Computed values

Calculations on an O vacancy with added N near the interface of amorphous HfO2 on amorphous SiO2 (model 2) (0.3 Å into the amorphous HfO2 from interface 1) with HISS (remark: one site in one model; the same calculation in HSE06 missed its lab check) yield a Fermi level above the amorphous HfO2 VBM at which charge states +1 and 0 have equal formation energy of 2.77 eV and a Fermi level above the amorphous HfO2 VBM at which charge states 0 and -1 have equal formation energy of 3.20 eV.